r2SCAN meta-GGA gives the (11-20) surface of V2Mn3Ga (space group P-3m1) a surface energy γ of 1.91 J/m².
r2SCAN meta-GGA gives a (110)-oriented Hf₂O₅Zn surface (space group Cc, No. 9) a surface energy γ of 1.35 J/m².
r²SCAN+rVV10 predicts that a (110)-oriented Co₂Ge₂MoTi surface (space group I-42d, No. 122) (spin polarization neglected) has a surface energy γ of 2.87 J/m².
r2SCAN meta-GGA predicts that a (10-10)-oriented BeMn₃Nb₃Si₂ surface (space group P-62m, No. 189) has a surface energy γ of 2.69 J/m².
r2SCAN meta-GGA predicts that the (110) surface of ScZrTa3C5 (space group I4mm) has a surface energy γ of 1.51 J/m².
r2SCAN meta-GGA gives a (001)-oriented B₄BaC₄Ca surface (space group P4/nbm, No. 125) a surface energy γ of 0.95 J/m².
r2SCAN meta-GGA predicts that the (100) surface of Mn2Pd (space group Fd-3m) (remark: perhaps lowered by a distortion) has a surface energy γ of 0.40 J/m².
r2SCAN meta-GGA gives the (120) surface of Mn4CuAl4Ge (space group P4/m) a surface energy γ of 1.44 J/m².
r2SCAN meta-GGA predicts that a (114)-oriented IrMn₃ surface (space group I4/mmm, No. 139) has a surface energy γ of 1.85 J/m².
r2SCAN meta-GGA predicts that a (001)-oriented S₂W surface (space group Pnma, No. 62) has a surface energy γ of 0.04 J/m².
r2SCAN meta-GGA gives a (110)-oriented Cu₇Fe₁₀MnO₂₄ surface (space group C2/m, No. 12) (remark: may be polar) a surface energy γ of 1.25 J/m².
r²SCAN+rVV10 gives a (213)-oriented BaCl₂ surface (space group I4₁/amd, No. 141) (remark: perhaps lowered by a distortion) a surface energy γ of 0.26 J/m².
r2SCAN meta-GGA predicts that a (211)-oriented CoY surface (space group I4₁/amd, No. 141) has a surface energy γ of 1.45 J/m².
r2SCAN meta-GGA gives the (11-21) surface of La3Cu2In3 (space group P-62m) a surface energy γ of 0.86 J/m².
r2SCAN meta-GGA predicts that a (110)-oriented LiO₂ surface (space group Cccm, No. 66) (remark: may be polar) has a surface energy γ of 0.41 J/m².
r2SCAN meta-GGA predicts that the (211) surface of Mn3Pd (space group P-4m2) has a surface energy γ of 1.79 J/m².
r2SCAN meta-GGA gives a (211)-oriented BiSc₂Te surface (space group Pbcm, No. 57) a surface energy γ of 0.82 J/m².
r2SCAN meta-GGA predicts that a (211)-oriented surface of strontianite (CO₃Sr) has a surface energy γ of 0.61 J/m².
DFT (PBEsol) predicts that a (103)-oriented Al₂FeRh surface (space group P4/mmm, No. 123) has a surface energy γ of 2.48 J/m².
r2SCAN meta-GGA gives a (101)-oriented DyFe₁₀Mo₂ surface (space group Immm, No. 71) a surface energy γ of 2.32 J/m².
r2SCAN meta-GGA predicts that the (001) surface of Ta12Mn12C5 (space group Imm2) has a surface energy γ of 2.67 J/m².
r2SCAN meta-GGA gives a (001)-oriented Au₂Hf₄PtSi surface (space group Amm2, No. 38) a surface energy γ of 1.65 J/m².
r²SCAN+rVV10 gives the (001) surface of Ba2TeF2 (space group I4/mmm) a surface energy γ of 0.74 J/m².
r2SCAN meta-GGA gives a (100)-oriented BeNOSc surface (space group Pca2₁, No. 29) a surface energy γ of 1.14 J/m².